DFT results

ordered Mg0.5Zn0.5GeO3 (space group #8) was studied in DFT-r2SCAN (remark: doubtful: it includes the strain energy of another functional's geometry), where its formation energy equals -2.05 eV per atom.

Within DFT-PBEsol, CsRbPb2Cl6 (space group P4/mmm) is found to have a formation energy of -1.53 eV per atom.

Pt2NCl (space group P-4m2) was studied in SCAN (remark: doubtful: it includes the strain energy of another functional's geometry), where its formation energy equals 0.26 eV per atom.

Within DFT-PBE, InCu2Sb (space group #187) is found to have a formation energy of -0.02 eV per atom.

Within SevenNet-0 (machine-learned potential), PdN6H12O4 (space group #12) (remark: doubtful: it includes the strain energy of another functional's geometry) is found to have a formation energy of -0.43 eV per atom.

Within MACE-MPA-0 (machine-learned potential), NbCrMo (space group #156) is found to have a formation energy of 0.08 eV per atom.

Within DFT-PBEsol, ordered In0.125Ga0.5Al0.375Sb (space group #160) is found to have a formation energy of -0.10 eV per atom.

ordered Mg0.5Zn0.5S0.25Se0.75 (space group #6) was studied in SevenNet-l3i5 (machine-learned potential), where its formation energy equals -1.01 eV per atom.

Within LAK, Co3NiCu3Hg (space group #187) (remark: doubtful: it includes the strain energy of another functional's geometry) is found to have a formation energy of 0.39 eV per atom.

Within DFT-PBE, ordered SrZr0.5Hf0.5O3 (space group #25) is found to have a formation energy of -3.33 eV per atom.

La2Cu2Ag (space group #127) was studied in DFT-PBE, where its formation energy equals -0.22 eV per atom.

BaSr2Sn3O9 (space group #123) was studied in MACE-MPA-0 (machine-learned potential), where its formation energy equals -2.34 eV per atom.

Within r²SCAN+rVV10, PbSn3O4 (space group #8) is found to have a formation energy of -1.30 eV per atom.

TaAs (tantalum arsenide) (space group #194) was studied in DFT-PBE, where its formation energy equals -0.46 eV per atom.

ordered ZnS0.6Se0.2Te0.2 (space group #21) was studied in revPBE+D3(BJ) (remark: doubtful: it includes the strain energy of another functional's geometry), where its formation energy equals -0.68 eV per atom.

Within DFT-PBE, PbTi2SnO6 (space group R32) is found to have a formation energy of -2.26 eV per atom.